Simulation summary

| crystal | space group | case | functional | result |
|---|---|---|---|---|
| GeIrPdSiTi2 | Pm | 1 + 1 superlattice | GGA-PBEsol | N(E) within ~0.4 eV of EF 0.649 states/eV per atom |
| AsS2Te | P1 | - | GGA-PBEsol | formation energy -0.01 eV per atom |